{"compound": "Lu2SiO5", "space_group": "C2/c", "method": "HSE", "mean distance from the Si site to its 6 nearest neighbours [Å]": 1.815}